Computed values

With r2SCAN meta-GGA, we obtain for LaScPd₂ (P4/mmm) an absorption of a small sphere in water (400 to 700 nm) of 23 μm²/μm³ and an absorption of a small sphere in water (700 to 1350 nm) of 7.1 μm²/μm³.
With r2SCAN meta-GGA, we obtain for Pd₈GaAs₂ (Immm) an absorption of a small sphere in water (400 to 700 nm) of 17 μm²/μm³ and an absorption of a small sphere in water (700 to 1350 nm) of 4.5 μm²/μm³.
Calculations on Mg₂Ag₅Al (Pbam) with r2SCAN meta-GGA yield an absorption of a small sphere in water (400 to 700 nm) of 16 μm²/μm³ and an absorption of a small sphere in water (700 to 1350 nm) of 3.2 μm²/μm³.
With r2SCAN meta-GGA, we obtain for Zr2BSe (R-3m) an absorption of a small sphere in water (400 to 700 nm) of 13 μm²/μm³ and an absorption of a small sphere in water (700 to 1350 nm) of 8.1 μm²/μm³.
Calculations on Ti3Fe2Ni (P4/mmm) with r2SCAN meta-GGA yield an absorption of a small sphere in water (400 to 700 nm) of 11 μm²/μm³ and an absorption of a small sphere in water (700 to 1350 nm) of 5.3 μm²/μm³.
With r2SCAN meta-GGA, we obtain for Ag₄OF₂ (I4/mmm) an absorption of a small sphere in water (400 to 700 nm) of 8.8 μm²/μm³ and an absorption of a small sphere in water (700 to 1350 nm) of 0.24 μm²/μm³.
Calculations on NiFeCr4S8 (F-43m) with r2SCAN meta-GGA yield an absorption of a small sphere in water (400 to 700 nm) of 11 μm²/μm³ and an absorption of a small sphere in water (700 to 1350 nm) of 5.8 μm²/μm³.
Calculations on BaIr₂GeB (I4mm) with r2SCAN meta-GGA yield an absorption of a small sphere in water (400 to 700 nm) of 14 μm²/μm³ and an absorption of a small sphere in water (700 to 1350 nm) of 8.3 μm²/μm³.
With r2SCAN+rVV10, we obtain for Y₈Sb₃PTe₄ (R-3m) an absorption of a small sphere in water (400 to 700 nm) of 12 μm²/μm³ and an absorption of a small sphere in water (700 to 1350 nm) of 15 μm²/μm³.
With r2SCAN+rVV10, we obtain for Ag₅PTe₆ (C2/m) an absorption of a small sphere in water (400 to 700 nm) of 18 μm²/μm³ and an absorption of a small sphere in water (700 to 1350 nm) of 6.5 μm²/μm³.
Calculations on Eu₂Os₃B₅ (C2) with r2SCAN meta-GGA yield an absorption of a small sphere in water (400 to 700 nm) of 12 μm²/μm³ and an absorption of a small sphere in water (700 to 1350 nm) of 5.7 μm²/μm³.
With r2SCAN+rVV10, we obtain for Sn4TeSe3 (Pm) an absorption of a small sphere in water (400 to 700 nm) of 9.1 μm²/μm³ and an absorption of a small sphere in water (700 to 1350 nm) of 1.9 μm²/μm³.